AuCu3Sn4 in P2/m, +1.6% equibiaxial strain in (001) | GGA-PBE | lattice parameter a: 5.306 Å | lattice parameter b: 4.346 Å | c-axis lattice parameter: 7.208 Å | ρ: 8.616 g cm⁻³ | mean NN distance: 2.689 Å | shortest Au nearest-neighbour distance: 2.653 Å
SnSi11 in Cm | r²SCAN | lattice parameter a: 10.82 Å | lattice parameter b: 3.895 Å | c-axis lattice parameter: 13.07 Å | ρ: 2.578 g cm⁻³ | mean NN distance: 2.357 Å | conventional unit-cell parameter β: 90.13 deg
PtSnV2Se8 in P3m1, -2% equibiaxial strain in (0001) | rev-vdW-DF2 | lattice parameter a: 3.574 Å | c-axis lattice parameter: 23.51 Å | ρ: 6.688 g cm⁻³ | mean NN distance: 2.558 Å | shortest Se nearest-neighbour distance: 2.495 Å | d_max from Se to its first coordination shell: 2.674 Å
ordered Ge0.5Si0.5O2 in Pmn21, +1.6% equibiaxial strain in (001) | GGA-PBEsol | lattice parameter a: 2.827 Å | lattice parameter b: 8.795 Å | c-axis lattice parameter: 4.237 Å | ρ: 5.193 g cm⁻³ | mean NN distance: 1.823 Å | shortest Ge nearest-neighbour distance: 1.861 Å